Computed values

When an F atom (bonded to W, and to Ir of the surface; one of 2 alike) of intact adsorbed WF6 on Ir(111), with a quarter layer of O in fcc hollows (2×2) (coverage 0.98 per nm²) is calculated with PBEsol ΔSCF on r2SCAN+rVV10 geometries (remark: its lab check passed, but had no case like this; partly dissociated, with a bond stretched by over 18%; a bond of the surface opens), the F 1s BE (vs. EF, one-point calibration to experiment) is 683.25 eV.

When an F atom (bonded to 2 Hf of the surface) of reacted NF3 (split into NO (with O from the slab, with no bond to the surface) and 3 × F (on Hf)) on HfO2(-111) (monoclinic, clean surface) (adsorption density 0.76 nm⁻²) is calculated with PBEsol ΔSCF on r2SCAN+rVV10 geometries (remark: its lab check passed, but had no case like this; other products may be lower), the F 1s BE (vs. E_vac of the adsorbate-free surface, one-point calibration to experiment) is 690.39 eV.

When an F atom (in F5Mo; bonded to Mo, and to Ti of the surface; one of 4 alike) of the adsorbed product of the step MoF6 → MoF5* + F* on pristine TiN(100) (adsorption density 0.86 nm⁻²) is calculated with r2SCAN ΔSCF on r2SCAN+rVV10 geometries (remark: its lab check passed, but had no case like this; the program warned about the relaxation's electronic state; may be in another magnetic state; the product may have lower forms; may include a change of magnetic state), the F 1s BE (vs. EF, one-point calibration to experiment) is 684.02 eV.

We ran PBEsol ΔSCF on r2SCAN+rVV10 geometries on an F atom (bonded to B, and to Mo of the surface; one of 3 alike) of intact adsorbed BF3 on clean Mo(110) (adsorption density 0.89 nm⁻²) (remark: its lab check passed, but had no case like this) and found that its F 1s BE (vs. EF, one-point calibration to experiment) is 686.10 eV.

When an F atom (in FN; bonded to N) of reacted NF3 (split into FN (on Si) and 2 × F (on Si)) on H-terminated Si(100)-(2×1) (one H per dimer atom) (adsorption density 0.85 nm⁻²) is calculated with PBEsol ΔSCF on r2SCAN+rVV10 geometries (remark: other products may be lower; less sure, as electrons probably drifted into a level that the hole pulls down), the F 1s BE (vs. E_vac of the adsorbate-free surface, one-point calibration to experiment) is 689.69 eV.

We ran r2SCAN ΔSCF on r2SCAN+rVV10 geometries on an F atom (bonded to W; one of 5 alike) of intact adsorbed WF6 on Si3N4 (amorphous, 4.3 NH2 + 4.3 NH per nm²) (adsorption density 0.86 nm⁻²) (remark: its lab check passed, but had no case like this; one small patch, and a learned potential made the glass; the surface is metastable, as it has a lower form; partly dissociated, with a bond stretched by over 18%; less sure, as electrons probably drifted into a level that the hole pulls down) and found that its F 1s BE (vs. E_vac of the adsorbate-free surface, one-point calibration to experiment) is 689.15 eV.

When an F atom (bonded to Al of the surface) of reacted XeF2 (split into Xe (with no bond to the surface) and 2 × F (on Al)) on amorphous Al2O3 with 7.2 OH groups/nm² (adsorption density 0.90 nm⁻²) is calculated with HSE06 ΔSCF on r2SCAN+rVV10 geometries (remark: its lab check passed, but had no case like this; one small patch, and a learned potential made the glass; the surface is metastable, as it has a lower form; other products may be lower), the F 1s BE (vs. E_vac of the adsorbate-free surface, one-point calibration to experiment) is 689.79 eV.

We ran RPBE ΔSCF on r2SCAN+rVV10 geometries on an F atom (bonded to C) of intact adsorbed CF on clean Cu(111) (adsorption density 1.14 nm⁻²) (remark: its lab check passed, but had no case like this) and found that its F 1s BE (vs. EF, one-point calibration to experiment) is 685.97 eV.

When an added F atom (bonded to 1 Ga at 1.91 Å and 1 Hf at 2.12 Å with an angle of 145°; 0.3 Å into the amorphous InGaZn4O7 from the interface) at an O vacancy with added F (charge +1; 0.3 Å into the amorphous InGaZn4O7 from the interface) in a stack of a-HfO2/a-InGaZn4O7 stack is calculated with PBEsol ΔSCF on HSE06 geometries (remark: atoms' shifts narrowly missed their lab check; one small model of the interface), the F 1s core-level binding energy referenced to the a-InGaZn4O7 VBM (calibrated against one experimental line) is 684.33 eV.

We ran PBEsol ΔSCF on r2SCAN+rVV10 geometries on an F atom (bonded to 2 Mg of the surface) of reacted F2 (split into 2 × F (on Mg)) on pristine MgO(100) (adsorption density 0.71 nm⁻²) (remark: its lab check passed, but had no case like this; other products may be lower) and found that its F 1s BE (vs. E_vac of the adsorbate-free surface, one-point calibration to experiment) is 687.98 eV.

We ran PBEsol ΔSCF on r2SCAN+rVV10 geometries on an F atom (bonded to H, and to Ti of the surface) of intact adsorbed HF on clean C54-TiSi2(001) (adsorption density 0.64 nm⁻²) (remark: its lab check passed, but had no case like this; the thin slab distorts; the surface is metastable, as it has a lower form) and found that its F 1s BE (vs. EF, one-point calibration to experiment) is 686.68 eV.

When an F atom (in F5W; bonded to W) of the adsorbed product of the step WF6 → WF5* + F* on clean W(110) (adsorption density 0.88 nm⁻²) is calculated with RPBE ΔSCF on r2SCAN+rVV10 geometries (remark: its lab check passed, but had no case like this; the product may have lower forms), the F 1s BE (vs. EF, one-point calibration to experiment) is 683.15 eV.

When an F atom (in C5H2F6O2; bonded to C; one of 6 alike) of reacted hexafluoroacetylacetone (enol) (turned into C6H5F6O2 (with CH3 from the slab, on Si)) on non-crystalline SiO2 carrying 4.1 Si-CH3 terminations per nm² of surface (adsorption density 0.69 nm⁻²) is calculated with r2SCAN ΔSCF on r2SCAN+rVV10 geometries (remark: its lab check passed, but had no case like this; one small patch, and a learned potential made the glass; other products may be lower), the F 1s BE (vs. E_vac of the adsorbate-free surface, one-point calibration to experiment) is 693.14 eV.

When an added F atom (bonded to 1 Zn at 2.00 Å, 1 Ga at 2.13 Å and 1 Hf at 2.30 Å; 0.8 Å into the amorphous InGaZnO4 from the interface) at an O vacancy with added F (charge +1; 0.8 Å into the amorphous InGaZnO4 from the interface) in a stack of amorphous HfO2 on amorphous InGaZnO4 is calculated with r2SCAN ΔSCF on HSE06 geometries (remark: atoms' shifts narrowly missed their lab check; one small model of the interface; includes a wider rearrangement of the stack; atoms move off their sites), the F 1s core-level binding energy referenced to the a-InGaZnO4 VBM (calibrated against one experimental line) is 683.31 eV.

When an F atom (bonded to B, and to Ru of the surface) of intact adsorbed BF3 on Ru(0001), with a quarter layer of O in hcp hollows (2×2) (coverage 0.99 per nm²) is calculated with r2SCAN ΔSCF on r2SCAN+rVV10 geometries (remark: its lab check passed, but had no case like this), the F 1s BE (vs. EF, one-point calibration to experiment) is 684.90 eV.

We ran PBEsol ΔSCF on r2SCAN+rVV10 geometries on an F atom (in F4W; bonded to W, and to Ru of the surface) of reacted WF6 (split into F4W (on Al and Ru) and 2 × F (on Al and Ru)) on pristine RuAl(110) (adsorption density 1.00 nm⁻²) (remark: its lab check passed, but had no case like this; other products may be lower) and found that its F 1s BE (vs. EF, one-point calibration to experiment) is 684.83 eV.

We ran PBEsol ΔSCF on HSE06 geometries on an added F atom (bonded to 1 Hf at 2.09 Å and 2 In at 2.29 to 2.31 Å; 0.3 Å into the amorphous In2O3 from the interface) at an O vacancy with added 2 F (charge 0; 0.8 Å into the amorphous In2O3 from the interface) in a stack of a-HfO2/a-In2O3 stack (remark: atoms' shifts narrowly missed their lab check; one small model of the interface) and found that its F 1s core-level binding energy referenced to the a-In2O3 VBM (calibrated against one experimental line) is 683.07 eV.

We ran PBEsol ΔSCF on r2SCAN+rVV10 geometries on an F atom (bonded to S; F-S 1.56 Å; one of 2 alike) of gaseous sulfur tetrafluoride (SF4) (single molecule in vacuum) and found that its F 1s photoelectron peak position on a vacuum-referenced binding-energy scale calibrated with one experimental line is 694.96 eV and its F 1s binding energy shift relative to F bonded to H in gas-phase HF is 0.65 eV.

We ran HSE06 ΔSCF on r2SCAN+rVV10 geometries on an F atom (in F3Si; bonded to Si, and to Zr of the surface) of reacted SiF4 (split into F3Si (on O and Zr) and F (on Zr)) on bare monoclinic ZrO2(-111) (coverage 0.75 per nm²) (remark: its lab check passed, but had no case like this; other products may be lower) and found that its F 1s BE (vs. E_vac of the adsorbate-free surface, one-point calibration to experiment) is 692.85 eV.

When an added F atom (bonded to 1 Si at 1.58 Å; 2.7 Å into the amorphous SiO2 from the interface) at a Si dangling bond (backed by three O) with added F (charge 0; 2.9 Å into the amorphous SiO2 from the interface) in a stack of SiO2/Si(001) stack is calculated with HSE06 ΔSCF (remark: atoms' shifts narrowly missed their lab check; one small model of the interface), the F 1s BE (vs. Si VBM, calibrated to one measured peak) is 686.64 eV.

We ran r2SCAN ΔSCF on r2SCAN+rVV10 geometries on an F atom (in F3Si; bonded to Si, and to Al of the surface) of reacted SiF4 (split into F3Si (on Al and N) and F (on Al)) on pristine AlN(10-10) (adsorption density 1.08 nm⁻²) (remark: its lab check passed, but had no case like this; other products may be lower) and found that its F 1s BE (vs. E_vac of the adsorbate-free surface, one-point calibration to experiment) is 692.97 eV.

When an F atom (bonded to Ta of the surface; one of 4 alike) of reacted SF6 (split into F2S (on Ta) and 4 × F (on Ta)) on clean c-TaN(100) with a distorted structure (adsorption density 0.65 nm⁻²) is calculated with RPBE ΔSCF on r2SCAN+rVV10 geometries (remark: its lab check passed, but had no case like this; the thin slab distorts; the surface is metastable, as it has a lower form; the slab is probably too thin, so it may be 0.4 eV off; other products may be lower), the F 1s BE (vs. EF, one-point calibration to experiment) is 684.17 eV.

When a surface F atom (bonded to Ti; level with the surface's top heavy atom; one of 6 alike) of F-terminated rutile TiO2(110) (terminal F: 5.2 nm⁻², bridging F: 5.2 nm⁻²) is calculated with PBEsol ΔSCF on r2SCAN+rVV10 geometries (remark: its lab check passed, but had no case like this; one of several forms of this termination; the surface is metastable, as it has a lower form), the F 1s photoelectron peak position on a vacuum-referenced binding-energy scale calibrated with one experimental line is 690.65 eV.

We ran PBEsol ΔSCF on r2SCAN+rVV10 geometries on an F atom (bonded to Ge of the surface) of reacted XeF2 (split into Xe (with no bond to the surface), F (on Si) and F (on Ge)) on hydrogen-passivated Si0.5Ge0.5(100)-2×1 surface (one H on each dimer atom) (adsorption density 0.82 nm⁻²) (remark: its lab check passed, but had no case like this; one random arrangement of the alloy; other products may be lower) and found that its F 1s BE (vs. E_vac of the adsorbate-free surface, one-point calibration to experiment) is 688.87 eV.

We ran HSE06 ΔSCF on an added F atom (bonded to 1 Si at 1.58 Å; 2.1 Å into the amorphous SiO2 from the interface) at an O vacancy with added F (charge +1; 2.1 Å into the amorphous SiO2 from the interface) in a stack of a-SiO2/a-InGaZnO4 stack (remark: atoms' shifts narrowly missed their lab check; one small model of the interface; includes a wider rearrangement of the stack; atoms move off their sites) and found that its F 1s core-level binding energy referenced to the a-InGaZnO4 VBM (calibrated against one experimental line) is 684.09 eV.

When an F atom (bonded to 2 Zn of the surface) of reacted ClF3 (split into ClF2 (on In and O) and F (on Zn)) on bare amorphous InGaZnO4 (coverage 0.86 per nm²) is calculated with PBEsol ΔSCF on r2SCAN+rVV10 geometries (remark: its lab check passed, but had no case like this; one small patch, and a learned potential made the glass; other products may be lower), the F 1s BE (vs. E_vac of the adsorbate-free surface, one-point calibration to experiment) is 689.78 eV.

When an F atom (bonded to Cl) of gaseous chlorine monofluoride (ClF) (isolated molecule) is calculated with r2SCAN ΔSCF on r2SCAN+rVV10 geometries, the F 1s photoelectron peak position on a vacuum-referenced binding-energy scale calibrated with one experimental line is 694.48 eV, the F 1s binding energy shift relative to F bonded to H in gas-phase HF is 0.17 eV, the F 1s binding-energy shift excluding final-state relaxation, relative to F bound to H in gaseous HF is 1.82 eV and the final-state effect on the F 1s core-electron binding energy shift from F bonded to H in gaseous HF is -1.65 eV.

We ran RPBE ΔSCF on r2SCAN+rVV10 geometries on an F atom (in FSi; bonded to Si) of reacted SiF2 (split into FSi (on Ni and Si) and F (on Si)) on bare Pnma-NiSi(010) (shortest cell edge along b) (adsorption density 0.89 nm⁻²) (remark: its lab check passed, but had no case like this; the thin slab distorts; the surface is metastable, as it has a lower form; other products may be lower) and found that its F 1s BE (vs. EF, one-point calibration to experiment) is 685.00 eV.

We ran RPBE ΔSCF on r2SCAN+rVV10 geometries on an F atom (in F4S; bonded to S; F-S 1.55 Å; one of 2 alike) of reacted SF6 (split into F4S (on Co) and 2 × F (on Co)) on clean Co(0001) (adsorption density 1.19 nm⁻²) (remark: its lab check passed, but had no case like this; other products may be lower; a charge-transfer final state, so the main line may lie higher) and found that its F 1s BE (vs. EF, one-point calibration to experiment) is 687.14 eV.